First-principles data

Crystal; System; Theory; Remark; Result
a free-standing (110) film of 8 cation layers cut from monoclinic (P21/c) Hf0.5Zr0.5O2; Hf and Zr in alternate planes, with 3 × (O replaced by 2 F) on each face per 38 Å² cell; r2SCAN+rVV10; not checked against measurements; "eff. coordination no., cation layer 1 from the higher-vacuum-level side 5.6; eff. coordination no., cation layer 2 from the higher-vacuum-level side 7.4; eff. coordination no., cation layer 3 from the higher-vacuum-level side 6.7; eff. coordination no., cation layer 4 from the higher-vacuum-level side 6.7; eff. coordination no., cation layer 5 from the higher-vacuum-level side 6.7; eff. coordination no., cation layer 6 from the higher-vacuum-level side 6.7"
unsupported 16-cation-layer ZrO2 (112) slab cleaved from the tetragonal P42/nmc phase; indexed with a = 3.6 Å, b = 3.6 Å, c = 5.2 Å, no adsorbates; r2SCAN+rVV10; not checked against measurements; "effective coordination number (ECN) in cation layer 1 from the surface, top and bottom averaged 5.2; effective coordination number (ECN) in cation layer 2 from the surface, top and bottom averaged 6.0; effective coordination number (ECN) in cation layer 3 from the surface, top and bottom averaged 6.8; effective coordination number (ECN) in cation layer 4 from the surface, top and bottom averaged 6.3; effective coordination number (ECN) in cation layer 5 from the surface, top and bottom averaged 6.8; effective coordination number (ECN) in cation layer 6 from the surface, top and bottom averaged 6.6"
a free-standing (-111) film of 5 cation layers cut from monoclinic (P21/c) HfO2; with 1 × (O replaced by 2 Cl) on each face per 44 Å² cell; r2SCAN+rVV10; not checked against measurements; "effective coordination number (ECN) in cation layer 1 from the surface, top and bottom averaged 6.4; effective coordination number (ECN) in cation layer 2 from the surface, top and bottom averaged 6.8; effective coordination number (ECN) in cation layer 3 from the surface, top and bottom averaged 6.7"